PBEsol run on HfZrTi₂Fe₄Ir₄Ga₄ [I4̄2m] finished: density of states N(E) averaged over approximately EF ± 0.4 eV = 0.351 states/eV per atom, energy relative to the composition-weighted average of HfTiFe₂Ir₂Ga₂ and ZrTiFe₂Ir₂Ga₂ in their P4̄m2 forms = -0.008 meV/atom
PBEsol run on rock-salt CrN [Fm-3m], (001) surface, 6.1 Å film (remark: not the ground state) finished: workfunction = 4.11 eV
r²SCAN+rVV10 run on TiTaNbRu3 [P4mm] finished: density of states N(E) averaged over approximately EF ± 0.4 eV = 0.681 states/eV per atom
MS-PBEl run on CaGa4O7 [C2/c] (remark: doubtful: it includes the strain energy of another functional's geometry) finished: heat of formation = -2.06 eV atom⁻¹
PET-OMAD-S (machine-learned potential) run on Nb4VC2N3 [P3m1], neutral Nb vacancy (site 4 of 4), 40-atom cell, from the pure elements finished: E_form = 4.72 eV
HSE06 run on In3Al3N5P [Cm], neutral Al vacancy (site 2 of 3), 36-atom cell finished: calculated largest energy gap near the Fermi level = 1.584 eV, calculated energy separation between the highest filled and lowest empty states = 0.000 eV
PBEsol run on hexagonal InGaO₃ [P6₃/mmc], substitutional Cr on the Ga site (Cr_{Ga}), 1 of 6 replaced finished: net magnetic moment of the simulation cell (spin only) = 2.938 Bohr magnetons, max. atomic spin moment ms = 2.337 Bohr magnetons
HSE06 run on Ag2SiSeTe2 [Cmc21] finished: a = 13.21 Å, lattice parameter b = 7.550 Å, c-axis length = 6.874 Å, ρ = 5.599 g/cm3, average distance from each atom to its closest neighbor = 2.513 Å, mean Se–neighbor distance (4 nearest neighbors) = 2.560 Å